{"compound": "the gas-phase reaction Ge(dmae)2 → Ge(dmae) + dmae", "system": "dmae: 2-dimethylaminoethoxo", "method": "a collision-limit estimate on CCSD(T)//PBE0-D3(BJ)", "remark": "not checked against measurements", "log10 k_∞ (s⁻¹), upper bound, 200 °C": -23.8, "log10 k_∞ (s⁻¹), upper bound, 300 °C": -15.9, "log10 k_∞ (s⁻¹), upper bound, 400 °C": -10.3}
{"compound": "gas-phase reaction Sb(NHMe)3 → Sb(NHMe)2 + NHMe", "method": "a collision-limit estimate on r²SCAN-D4//PBE0-D3(BJ)", "remark": "not checked against measurements", "log10 k_∞ (s⁻¹), upper bound, 200 °C": -6.6, "log10 k_∞ (s⁻¹), upper bound, 300 °C": -2.1, "log10 k_∞ (s⁻¹), upper bound, 400 °C": 1.1}
{"compound": "gas-phase reaction BCl(OH)2 → BCl(OH) + OH", "method": "a collision-limit estimate on r²SCAN-D4//PBE0-D3(BJ)", "remark": "not checked against measurements", "log10 k_∞ (s⁻¹), upper bound, 200 °C": -46.3, "log10 k_∞ (s⁻¹), upper bound, 300 °C": -34.9, "log10 k_∞ (s⁻¹), upper bound, 400 °C": -27.0}
{"compound": "the gas-phase reaction Cu(NEtMe) → Cu + NEtMe", "method": "a collision-limit estimate on PBE0-D3(BJ)", "remark": "not checked against measurements", "log10 k_∞ (s⁻¹), upper bound, 200 °C": -2.5, "log10 k_∞ (s⁻¹), upper bound, 300 °C": 0.8, "log10 k_∞ (s⁻¹), upper bound, 400 °C": 3.1}
{"compound": "gas-phase reaction Zr(SiH3)Cl3 → ZrCl3 + SiH3", "method": "a collision-limit estimate on r²SCAN-D4//PBE0-D3(BJ)", "remark": "not checked against measurements", "log10 k_∞ (s⁻¹), upper bound, 200 °C": -6.0, "log10 k_∞ (s⁻¹), upper bound, 300 °C": -1.9, "log10 k_∞ (s⁻¹), upper bound, 400 °C": 1.1}
{"compound": "the gas-phase reaction Ni(CO)3(PF3) → Ni(CO)2(PF3) + CO", "method": "a collision-limit estimate on r²SCAN-D4//PBE0-D3(BJ)", "remark": "not checked against measurements", "log10 k_∞ (s⁻¹), upper bound, 200 °C": 1.9, "log10 k_∞ (s⁻¹), upper bound, 300 °C": 4.8, "log10 k_∞ (s⁻¹), upper bound, 400 °C": 6.9}
{"compound": "gas-phase reaction Y(nPr)Cl2 → YCl2 + nPr", "method": "a collision-limit estimate on r²SCAN-D4//PBE0-D3(BJ)", "remark": "not checked against measurements", "log10 k_∞ (s⁻¹), upper bound, 200 °C": -9.5, "log10 k_∞ (s⁻¹), upper bound, 300 °C": -4.4, "log10 k_∞ (s⁻¹), upper bound, 400 °C": -0.9}
{"compound": "gas-phase reaction MgCpH → MgCp + H", "method": "a collision-limit estimate on ωB97M-V//PBE0-D3(BJ)", "remark": "not checked against measurements", "log10 k_∞ (s⁻¹), upper bound, 200 °C": -17.8, "log10 k_∞ (s⁻¹), upper bound, 300 °C": -11.9, "log10 k_∞ (s⁻¹), upper bound, 400 °C": -7.7}
{"compound": "gas-phase reaction Cu(OtBu) → Cu + OtBu", "method": "a collision-limit estimate on ωB97M(2)//PBE0-D3(BJ)", "remark": "not checked against measurements", "log10 k_∞ (s⁻¹), upper bound, 200 °C": -13.5, "log10 k_∞ (s⁻¹), upper bound, 300 °C": -8.3, "log10 k_∞ (s⁻¹), upper bound, 400 °C": -4.6}
{"compound": "gas-phase reaction Mo(NtBu)2Me2 → Mo(NtBu)2Me + Me", "method": "a collision-limit estimate on ωB97M-V//PBE0-D3(BJ)", "remark": "not checked against measurements", "log10 k_∞ (s⁻¹), upper bound, 200 °C": -13.1, "log10 k_∞ (s⁻¹), upper bound, 300 °C": -7.6, "log10 k_∞ (s⁻¹), upper bound, 400 °C": -3.7}
{"compound": "the gas-phase reaction TeMe(NMe2) → TeMe + NMe2", "method": "a collision-limit estimate on CCSD(T)//PBE0-D3(BJ)", "remark": "not checked against measurements; spin-orbit coupling is treated only roughly", "log10 k_∞ (s⁻¹), upper bound, 200 °C": -0.6, "log10 k_∞ (s⁻¹), upper bound, 300 °C": 2.8, "log10 k_∞ (s⁻¹), upper bound, 400 °C": 5.1}
{"compound": "the gas-phase reaction TaCl3(OH)2 → TaCl2(OH)2 + Cl", "method": "a collision-limit estimate on PBE0-D3(BJ)", "remark": "not checked against measurements", "log10 k_∞ (s⁻¹), upper bound, 200 °C": -25.8, "log10 k_∞ (s⁻¹), upper bound, 300 °C": -18.3, "log10 k_∞ (s⁻¹), upper bound, 400 °C": -13.0}
{"compound": "gas-phase reaction BiCl2(SH) → BiCl2 + SH", "method": "a collision-limit estimate on PBE0-D3(BJ)", "remark": "not checked against measurements", "log10 k_∞ (s⁻¹), upper bound, 200 °C": -7.7, "log10 k_∞ (s⁻¹), upper bound, 300 °C": -3.3, "log10 k_∞ (s⁻¹), upper bound, 400 °C": -0.3}
{"compound": "gas-phase reaction ZnCl(NiPr2) → ZnCl + NiPr2", "method": "a collision-limit estimate on CCSD(T)//PBE0-D3(BJ)", "remark": "not checked against measurements", "log10 k_∞ (s⁻¹), upper bound, 200 °C": -17.0, "log10 k_∞ (s⁻¹), upper bound, 300 °C": -10.8, "log10 k_∞ (s⁻¹), upper bound, 400 °C": -6.5}
{"compound": "gas-phase reaction Zr(MeCp)Me3 → Zr(MeCp)Me2 + Me", "method": "a collision-limit estimate on ωB97M(2)//PBE0-D3(BJ)", "remark": "not checked against measurements", "log10 k_∞ (s⁻¹), upper bound, 200 °C": -15.1, "log10 k_∞ (s⁻¹), upper bound, 300 °C": -9.2, "log10 k_∞ (s⁻¹), upper bound, 400 °C": -5.2}
{"compound": "gas-phase reaction AlMe2(OEt) → AlMe(OEt) + Me", "method": "a collision-limit estimate on ωB97M-V//PBE0-D3(BJ)", "remark": "not checked against measurements", "log10 k_∞ (s⁻¹), upper bound, 200 °C": -21.3, "log10 k_∞ (s⁻¹), upper bound, 300 °C": -14.5, "log10 k_∞ (s⁻¹), upper bound, 400 °C": -9.7}